DFT results

At the MACE-MPA-0 (machine-learned potential) level, As2 Bi1 Y3 (P-3m1) (P-3m1 order with 17% unlike pairs) shows an E_rel (reference: P-3m1 ordering, 33% unlike pairs) of -0.484 meV atom⁻¹.
At the vdW-DF3-opt1 level, Ba1 Sn2 Te3 (P-3m1) (P3m1 order with 17% unlike pairs) (remark: doubtful: it includes the strain energy of another functional's geometry) shows an E_rel (reference: P-3m1 ordering, 33% unlike pairs) of -12.19 meV atom⁻¹.